[DFT-r2SCAN] Ta2ScC3 (Immm, #71): ΔHf = -0.82 eV/atom
[DFT-r2SCAN] Ga2CoFe5 (Pbam, #55): ΔHf = -0.13 eV/atom
[DFT-r2SCAN] ZrCuGeAs (P4/nmm): ΔHf = -0.66 eV/atom
[DFT-r2SCAN] Ti3N2 (R-3c, #167): ΔHf = -1.62 eV/atom